With DFT-PBEsol, we obtain for Ca5 Mg4 Y1(110) (space group P4/mmm) (10.9 Å film) (remark: doubtful) an electronic density of states near the Fermi level (within about 0.2 eV) of 1.125 states/eV per atom.
Calculations on Hf1 Mg1 Zn1(100) (space group P4/nmm) (6.4 Å film) with rev-vdW-DF2 (remark: doubtful: it includes the strain energy of another functional's geometry) yield a surface formation energy of 1.48 J m-2.
Calculations on Cu1 Zn6 Zr2(10-10) (space group P-3m1) (9.3 Å film) with DFT-PBEsol yield an electronic density of states near the Fermi level (within about 0.2 eV) of 0.624 states/eV per atom.
With HSE06+D3(BJ), we obtain for a neutral vacant S site (site 2 of 5) in ordered Hf0.8Ti0.2S2 (space group P-3m1) (45-atom cell) a computed gap between the highest occupied and lowest unoccupied levels of 0.299 eV, a M_tot per cell of 2 μ_B and a largest on-site spin moment of 0.549 μ_B.
With DFT-r2SCAN, we obtain for Ga1 La4 Zn3(11-20) (space group R-3m) (7.8 Å film) (remark: doubtful: the cell's symmetry or starting geometry may have kept it from a lower structure) a work function of 3.11 eV.
Calculations on Li substituting for Zn in As3 Cs1 Mg2 Zn2 (space group Pmmm) (1 in 8) with DFT-HSE06 (remark: doubtful: it includes the strain energy of another functional's geometry) yield a substitution energy E_sub of 0.22 eV.
With r2SCAN+rVV10, we obtain for Pb3 S2 Se1 (space group P2_1/m) a hole effective mass m_h* harmonically averaged over directions of 0.144 m_e.
With PET-OMat-S (machine-learned potential), we obtain for Li substituting for Zn in Ni4 U1 Zn1 (space group F-43m) (1 in 4) a substitution energy E_sub of 0.31 eV.
With GAM, we obtain for a neutral vacant Ni site in Ge1 La1 N1 Ni2 (space group C2/c) (30-atom cell, from the pure elements) (remark: doubtful: it includes the strain energy of another functional's geometry) a formation enthalpy of 1.33 eV.
Calculations on substitutional Gd in tantalum metal (space group Im-3m) (1 in 32) with DFT-PBEsol yield an electronic density of states near the Fermi level (within about 0.4 eV) of 1.275 states/eV per atom, a spin polarization around the Fermi energy of 0.87 %, a M_tot per cell of 7.23 μ_B and a largest on-site spin moment of 6.974 μ_B.
With DFT-HSE06, we obtain for Ge substituting for Al in Al1 Cu2 Pt1 (space group I-4m2) (1 in 8) an electronic density of states near the Fermi level (within about 0.4 eV) of 0.276 states/eV per atom.
With DFT-PBEsol, we obtain for B substituting for C in C2 Hf1 W2 (space group R-3m) (1 in 14) an electronic density of states near the Fermi level (within about 0.4 eV) of 0.417 states/eV per atom.
Calculations on FeRu3Ga4 (space group P4/mmm) with DFT-r2SCAN (remark: doubtful) yield a net magnetization of 0.32 μB per atom.
With HISS, we obtain for a (11-20) film of MgTi3O6 (about 8 Å thick (on the ordered crystal's own axes)) a CBM depth below vacuum of 3.74 eV.
With DFT-HSE06, we obtain for a neutral Pd vacancy in Y2PdAg (space group P4/mmm) (32-atom cell) an electronic density of states near the Fermi level (within about 0.4 eV) of 0.600 states/eV per atom.
With TASK, we obtain for the (100) surface of Au5Ag4In2 (space group Pbam) (10.5 Å film) a work function of 4.24 eV.